Simulation summary

PBE run on rhombohedral ordered Sc0.125Ga0.375Al0.5N (#166) finished: density ρ = 5.271 g/cm³, avg. NN distance rNN = 2.074 Å, a = 5.944 Å, lattice parameter c = 14.64 Å, average distance between Sc and its 6 nearest neighbours = 2.179 Å, average distance between Ga and its 6 nearest neighbours = 2.141 Å
r²SCAN run on monoclinic SiC (carborundum) (#8) finished: density ρ = 3.016 g/cm³, avg. NN distance rNN = 1.809 Å, a = 11.37 Å, b lattice parameter = 3.093 Å, lattice parameter c = 5.071 Å, lattice angle β of the conventional cell = 98.14 degrees [experiment: SiC (6H, P63mc): density 3.22 g/cm³ (ceramic, commercial pressure-densified, proprietary additives)]
PBE run on tetragonal ordered InSb0.25As0.25P0.5 (#111) finished: density ρ = 5.031 g/cm³, avg. NN distance rNN = 2.652 Å, a = 6.181 Å, lattice parameter c = 6.203 Å, average distance between Sb and its 4 nearest neighbours = 2.794 Å, average distance between P and its 4 nearest neighbours = 2.622 Å
r2SCAN+D3(BJ) run on orthorhombic Be1 Br1 Cl1 (#46) finished: density ρ = 2.841 g/cm³, avg. NN distance rNN = 2.080 Å, a = 5.358 Å, b lattice parameter = 5.409 Å, lattice parameter c = 10.03 Å, average distance between Br and its 2 nearest neighbours = 2.190 Å
r2SCAN+D3(BJ) run on trigonal ordered PtTe1.75S0.25 (#156) finished: density ρ = 9.796 g/cm³, avg. NN distance rNN = 2.617 Å, a = 7.957 Å, lattice parameter c = 5.273 Å, average distance between S and its 3 nearest neighbours = 2.488 Å, average distance between Te and its 3 nearest neighbours = 2.689 Å
PBEsol run on monoclinic AlGaO3 (#12) finished: density ρ = 4.768 g/cm³, avg. NN distance rNN = 1.807 Å, a = 12.11 Å, b lattice parameter = 2.996 Å, lattice parameter c = 5.713 Å, lattice angle β of the conventional cell = 103.5 degrees
PBE run on rhombohedral ordered Mg0.5Zn0.5Ge0.5Si0.5O3 (#146) finished: density ρ = 4.914 g/cm³, avg. NN distance rNN = 1.865 Å, a = 4.912 Å, lattice parameter c = 13.90 Å, average distance between Zn and its 3 nearest neighbours = 2.007 Å, average distance between Mg and its 3 nearest neighbours = 2.031 Å
PBEsol run on tetragonal Al1 La2 O12 Sc3 Y2 (#81) finished: density ρ = 5.596 g/cm³, avg. NN distance rNN = 2.055 Å, a = 5.511 Å, lattice parameter c = 7.907 Å, average distance between Al and its 6 nearest neighbours = 1.921 Å, average distance between Sc and its 6 nearest neighbours = 2.049 Å
PBE run on Ni4SiGe3 (Pm) finished: density ρ = 7.469 g/cm³, avg. NN distance rNN = 2.339 Å, a = 5.358 Å, b lattice parameter = 3.437 Å, lattice parameter c = 5.805 Å, lattice angle β of the conventional cell = 90.02 degrees
PBEsol run on tetragonal ordered Al0.5In0.5N (#115) finished: density ρ = 5.520 g/cm³, avg. NN distance rNN = 1.975 Å, average distance between Al and its 4 nearest neighbours = 1.920 Å, average distance between In and its 4 nearest neighbours = 2.140 Å
r²SCAN run on tetragonal Cd1 Pb3 S2 Se2 (#139) finished: density ρ = 7.472 g/cm³, avg. NN distance rNN = 2.895 Å, a = 5.977 Å, lattice parameter c = 11.89 Å, average distance between Pb and its 6 nearest neighbours = 3.011 Å, average distance between Cd and its 6 nearest neighbours = 2.912 Å
PBE run on cubic ordered Na2Mo0.5W0.5O4 (#216) finished: density ρ = 4.226 g/cm³, avg. NN distance rNN = 1.972 Å, a = 9.227 Å, average distance between Mo and its 4 nearest neighbours = 1.785 Å, average distance between W and its 4 nearest neighbours = 1.796 Å
PBEsol run on Co2NiRhAg4Cu8 (P4mm) finished: density ρ = 9.966 g/cm³, avg. NN distance rNN = 2.577 Å, a = 3.819 Å, lattice parameter c = 13.93 Å, average distance between Ni and its 12 nearest neighbours = 2.612 Å, average distance between Rh and its 12 nearest neighbours = 2.645 Å
PBEsol run on monoclinic Ca2 Mn2 O8 Ti1 (#12) finished: density ρ = 4.029 g/cm³, avg. NN distance rNN = 1.948 Å, a = 10.99 Å, b lattice parameter = 5.815 Å, lattice parameter c = 5.008 Å, lattice angle β of the conventional cell = 109.6 degrees
PBE run on monoclinic Ga1 Sb2 Sc1 Se1 Te5 (#6) finished: density ρ = 5.205 g/cm³, avg. NN distance rNN = 2.741 Å, a = 7.417 Å, b lattice parameter = 4.189 Å, lattice parameter c = 11.25 Å, lattice angle β of the conventional cell = 101.2 degrees
PBE run on L10 PdPt finished: density ρ = 16.26 g/cm³, avg. NN distance rNN = 2.789 Å, average distance between Pd and its 12 nearest neighbours = 2.792 Å, average distance between Pt and its 12 nearest neighbours = 2.792 Å
PBEsol run on monoclinic ordered YTa0.5Nb0.5O4 (#3) finished: density ρ = 6.652 g/cm³, avg. NN distance rNN = 1.973 Å, a = 5.099 Å, b lattice parameter = 5.406 Å, lattice parameter c = 5.283 Å, lattice angle β of the conventional cell = 96.48 degrees
r²SCAN run on monoclinic Hf1 O3 S1 Sn1 (#8) finished: density ρ = 7.253 g/cm³, avg. NN distance rNN = 2.117 Å, a = 7.920 Å, b lattice parameter = 6.713 Å, lattice parameter c = 6.502 Å, lattice angle β of the conventional cell = 91.83 degrees
PBE run on monoclinic C1 N1 Ta1 W1 (#8) finished: density ρ = 15.04 g/cm³, avg. NN distance rNN = 2.204 Å, a = 5.892 Å, b lattice parameter = 5.741 Å, lattice parameter c = 5.889 Å, lattice angle β of the conventional cell = 119.9 degrees
r²SCAN run on LaYLuScO6 (R3) finished: density ρ = 5.680 g/cm³, avg. NN distance rNN = 2.176 Å, a = 5.679 Å, lattice parameter c = 17.07 Å, average distance between Y and its 6 nearest neighbours = 2.289 Å, average distance between La and its 6 nearest neighbours = 2.448 Å
PBE run on Fe3CuCo4Mn4Ni4 (I4mm) finished: density ρ = 8.075 g/cm³, avg. NN distance rNN = 2.453 Å, a = 5.778 Å, lattice parameter c = 11.35 Å, average distance between Fe and its 8 nearest neighbours = 2.458 Å, average distance between Cu and its 8 nearest neighbours = 2.509 Å
PBEsol run on rhombohedral Cd1 Cu1 Hf1 O6 Sn1 (#146) finished: density ρ = 7.847 g/cm³, avg. NN distance rNN = 2.065 Å, a = 5.410 Å, lattice parameter c = 14.25 Å, average distance between Sn and its 6 nearest neighbours = 2.089 Å, average distance between Hf and its 6 nearest neighbours = 2.094 Å
PBE run on trigonal C12 Nb2 Si9 Ta1 (#157) finished: density ρ = 4.597 g/cm³, avg. NN distance rNN = 1.926 Å, a = 5.474 Å, lattice parameter c = 10.63 Å, average distance between Ta and its 4 nearest neighbours = 2.074 Å, average distance between Nb and its 4 nearest neighbours = 2.082 Å
r²SCAN run on BaPbGe2 (C2/m) finished: density ρ = 7.128 g/cm³, avg. NN distance rNN = 2.993 Å, a = 11.96 Å, b lattice parameter = 7.117 Å, lattice parameter c = 8.900 Å, lattice angle β of the conventional cell = 115.3 degrees